Calculated properties

PBEsol+DMFT gives TiPt3S3Te4Se [Cm] a long-time d-shell moment in the paramagnet (maximum over sites) of 0.040 μB, a largest equal-time local magnetic moment of any d shell of 1.508 μB and a quasi-particle mass in units of the bare band mass of 1.018.

MACE-MPA-0 (machine-learned potential) gives PbAl2ZrO6 [P4/mmm] a lowest zone-center optical phonon frequency (negative if imaginary) of -225.9 cm-1.

DFT (r2SCAN) gives MoCoPt2 [P4/mmm] a total magnetic moment per atom of 0.71 μB/atom.

DFT (r2SCAN) gives In5GaP3Sb3 [P3m1] a V/N of 29.4 Å³ per atom.